At the r²SCAN+rVV10//rev-vdW-DF2 level, atomic N adsorbed on Mo(110) precovered with 23.2 B per nm² (1.12 nm² cell) (remark: the same calculation in rev-vdW-DF2 missed its lab check on clean surfaces) shows a formation energy (against NH3(g) and H2(g)) of -0.35 eV and a change in adsorption energy from the clean surface (positive if weaker) of 0.60 eV.
At the HISS level, the N_O defect in a-In-Ga-Zn-O with a cation ratio of In:Ga:Zn = 2:3:1 (O site with bonds to Ga (1.83, 1.87 Å) and In (2.16 Å) before defect formation, εF at the CBM, μ = ½E(N2) and ½E(O2)) (remark: a learned potential made the glass; not checked against measurements, and a related check on crystals missed; one site in one model) shows a formation energy (charge +1) of 6.64 eV and a formation energy (charge -1) of 3.50 eV.
At the optB88-vdW//rev-vdW-DF2 level, CH3NC(CH2)NCH3/RhSi(011) (MnP-type, Si-terminated, axes b < a < c) (remark: the same calculation in rev-vdW-DF2 missed its lab check) shows a formation energy (against CH4(g), NH3(g) and H2(g)) of 3.43 eV.
At the r²SCAN+rVV10//rev-vdW-DF2 level, CCHCHCO on Rh(111) with 6.0 preadsorbed O atoms per nm² (lateral cell area: 1.01 nm²) (remark: the same calculation in rev-vdW-DF2 missed its lab check on clean surfaces; the layer rearranges into a higher form than its reference, and a lower one may exist; the slab's lower magnetic state isn't used) shows a formation energy (against CH4(g), H2O(g) and H2(g)) of 5.66 eV and a change in adsorption energy from the clean surface (positive if weaker) of 1.09 eV.
According to RPBE//rev-vdW-DF2, Ti(CH3)2Cp adsorbed on Si-terminated TiSi(210) (axes b < c < a) (remark: the same calculation in rev-vdW-DF2 missed its lab check) has a formation energy (against Ti(s), CH4(g) and H2(g)) of 6.99 eV.
According to optB88-vdW//rev-vdW-DF2, H* on Al-terminated γ-TiAl(110) (remark: the same calculation in rev-vdW-DF2 missed its lab check) has a formation energy (against H2(g)) of -0.55 eV.
According to rev-vdW-DF2, Mo((CH3)3CN)2(CH3NCH2)(N(CH3)2) adsorbed on Mo/N-terminated β-Mo2N(001) (remark: this method missed its lab check; the program warned about an electronic state) has a formation energy (against Mo(s), CH4(g), NH3(g) and H2(g)) of 5.43 eV.
At the r²SCAN+rVV10//rev-vdW-DF2 level, cyclic surface species [C(CH(CH3)2)CHCHC(CH3)(O)CHCH] on Ru(10-11) (remark: the same calculation in rev-vdW-DF2 missed its lab check) shows a formation energy (against CH4(g), H2O(g) and H2(g)) of 6.88 eV.
At the r2SCAN level, an O vacancy near the interface of amorphous HfO2 on amorphous InGaZn4O7 (0.2 Å into the amorphous HfO2 from interface 1, at a site bonded to 2 Hf + 1 Zn, Fermi level at the VBM of amorphous InGaZn4O7, against O2 molecules) (remark: one site in one model; not checked against measurements) shows a formation energy (charge 0) of 5.96 eV.
According to optB88-vdW//rev-vdW-DF2, CH3C adsorbed on the N-terminated (10-11) surface of ε-TaN (remark: the same calculation in rev-vdW-DF2 missed its lab check) has a formation energy (against CH4(g) and H2(g)) of 0.76 eV.
According to rev-vdW-DF2, SiHBr2 adsorbed on Si-terminated tetragonal MoSi2(112) (remark: this method missed its lab check) has a formation energy (against HBr(g), SiH4(g) and H2(g)) of -2.67 eV.
At the HSE06 level, the O-site F dopant in low-density a-InGaZnO4 (4.75 g/cc) (on O site, pre-defect bond distances to Ga/Zn/Zn = 1.80/1.91/2.10 Å, EC − EF = 0, w.r.t. ½F2 and ½O2) (remark: a learned potential made the glass; not checked against measurements; one site in one model) shows a formation energy (charge +1) of -0.61 eV and a formation energy (charge -1) of 0.28 eV.
According to optB88-vdW//rev-vdW-DF2, NH2 on (111)-oriented iridium with a preadsorbed MeCp density of 1.9 × 10¹⁴ cm⁻² (lateral cell area: 1.61 nm²) (remark: the same calculation in rev-vdW-DF2 missed its lab check on clean surfaces) has a formation energy (against NH3(g) and H2(g)) of -0.20 eV.
At the r²SCAN+rVV10//rev-vdW-DF2 level, B2 adsorbed on Si-terminated tetragonal WSi2(112) (remark: the same calculation in rev-vdW-DF2 missed its lab check) shows a formation energy (against BH3(g) and H2(g)) of -1.23 eV.
At the r²SCAN+rVV10//rev-vdW-DF2 level, CCC adsorbed on the Ni/Si-terminated NiSi(111) surface (remark: the same calculation in rev-vdW-DF2 missed its lab check) shows a formation energy (against CH4(g) and H2(g)) of 5.63 eV.
According to RPBE//rev-vdW-DF2, CH3C(CH)NCHCHNC(CH)CH3 adsorbed on the Al/Ni-terminated NiAl(110) surface (remark: the same calculation in rev-vdW-DF2 missed its lab check) has a formation energy (against CH4(g), NH3(g) and H2(g)) of 11.85 eV.
At the rev-vdW-DF2 level, SiCl2OC(CH3)(CHC(CH3)(O)) adsorbate on the Co/Si-terminated (100) surface of CoSi (remark: this method missed its lab check) shows a formation energy (against CH4(g), H2O(g), SiH4(g), HCl(g) and H2(g)) of 0.35 eV.
At the optB88-vdW//rev-vdW-DF2 level, COOH adsorbed on Al/Ir-terminated IrAl(110) (remark: the same calculation in rev-vdW-DF2 missed its lab check) shows a formation energy (against H2O(g), CH4(g) and H2(g)) of 0.73 eV.
At the DD-PBE0 level, an interstitial N2 molecule in amorphous In-Ga-Zn oxide (In:Ga:Zn = 4:1:1) (at the edge of a void, where it stays intact as N2 at net charge 0, one N attached to Zn at 2.42 Å and the other with no metal neighbor, electron chemical potential at the CBM, N2 gas reservoir) (remark: a learned potential made the glass; not checked against measurements; without dispersion; one site in one model) shows a formation energy (charge 0) of 1.24 eV.
At the r2SCAN level, the N-for-O substitution in amorphous In-Zn oxide with 5 In to every 1 Zn (parent site O, CN = 4: Zn 2.07 Å, In 2.16 Å, In 2.19 Å, In 2.33 Å, Fermi level: CBM, references: ½N2, ½O2) (remark: a learned potential made the glass; not checked against measurements, and a related check on crystals missed; one site in one model; includes a lasting rearrangement of the glass) shows a formation energy (charge +1) of 4.78 eV.
At the HSE06 level, interstitial H near the interface of HfO2/SiO2 on Si(110) (5.2 Å into the amorphous HfO2 from interface 3, the second interface of SiO2 with HfO2, bonded to 1 O at charge +1, bonded to 2 Hf at charge -1, Fermi level at the VBM of Si, against H2 molecules) (remark: one site in one model; not checked against measurements) shows a formation energy (charge +1) of -0.40 eV.
At the HSE06 level, the Cl_O defect in a-In-Ga-Zn-O with a cation ratio of In:Ga:Zn = 3:1:1 (parent site O, CN = 4: Zn 2.07 Å, In 2.12 Å, In 2.16 Å, In 2.22 Å, Fermi level: CBM, references: ½Cl2, ½O2) (remark: a learned potential made the glass; not checked against measurements; one site in one model; the ion has left its site, so it's more like an interstitial near a neutral vacancy) shows a formation energy (charge -1) of 4.18 eV.
According to r²SCAN+rVV10//rev-vdW-DF2, CH2CHCHC adsorbed on Si-terminated CoSi2(111) (remark: the same calculation in rev-vdW-DF2 missed its lab check) has a formation energy (against CH4(g) and H2(g)) of 5.22 eV.
According to r2SCAN, the N-for-O substitution in amorphous Ga-Zn oxide with 2 Ga to every 1 Zn (in place of an O atom that had three Ga neighbors at 1.89, 1.93 and 1.96 Å, Fermi level at the bottom of the conduction band, with 1/2 N2 and 1/2 O2 as references) (remark: a learned potential made the glass; not checked against measurements, and a related check on crystals missed; a single hole may be bound too weakly; one site in one model) has a formation energy (charge 0) of 4.57 eV.